r2SCAN meta-GGA gives In2CuLiSe4 (I-4, #82) a r2SCAN Boltzmann-transport lattice thermal conductivity κ_l along the best-conducting direction at 300 K of 6.28 W/(m K). r2SCAN meta-GGA predicts that Mg3SeS2 (Cc) has a r2SCAN Boltzmann-transport lattice thermal conductivity κ_l along the best-conducting direction at 300 K of 14.75 W/(m K).